Simulation summary

- In5Al2P4As3 in No. 160: MS2 (remark: doubtful: it includes the strain energy of another functional's geometry) E_f -0.3 eV/atom
- CaPtAl in No. 189: BLYP (remark: doubtful: it includes the strain energy of another functional's geometry) E_f -1.1 eV/atom
- Mg3ZnSe4 in No. 166: PET-OMAD-S (machine-learned potential) E_f -1.0 eV/atom
- Y3Sc2InN6 in No. 12: PET-MAD-S 1.6 (machine-learned potential) E_f -1.7 eV/atom
- β-silver aluminum oxide: r2SCAN+D3(BJ) (remark: doubtful: it includes the strain energy of another functional's geometry) E_f -2.2 eV/atom
- NaSe3 in No. 44: DFT-HSE06 E_f -0.4 eV/atom
- Ag2GeS2Se in Cmc21: PET-OMat-S (machine-learned potential) E_f -0.2 eV/atom
- TaMo2Si6 in No. 21: MACE-MPA-0 (machine-learned potential) E_f -0.5 eV/atom